Computed values

Within PBE, wurtzite InSb (P6_3mc) (+0.8% uniaxial strain along [1-100]) is found to have a mean lateral strain ε_lat of -0.213 %.